Simulation summary

KH2N (Cm)
functional: TASK
computed direct band gap: 4.691 eV

TiNbSnC (P-3m1)
functional: r²SCAN+rVV10
E_f: -0.70 eV atom⁻¹

BaSrTe2 (P4/mmm)
functional: DFT-PBEsol
atomic volume: 39.2 A^3/atom

Cs2WO2S2 (C2/c)
functional: DFT (r2SCAN)
maximum first-shell bond length around tungsten: 1.759 Å

MgTa2C (R-3m)
functional: DFT (r2SCAN)
computed Eg: 0.00 eV

Ag2Cu2TiTe4 (I-42m)
functional: MACE-MPA-0 (machine-learned potential)
compression modulus: 38 GPa

ordered AlP0.4As0.4Sb0.2 (R3m), at 1.5 GPa
functional: hybrid DFT (HSE06)
computed direct band gap: 1.558 eV

V2Ga3 (C2/m), on the lattice of V2Al3
functional: HSE12
N(E) within ~0.2 eV of EF: 0.212 states/eV per atom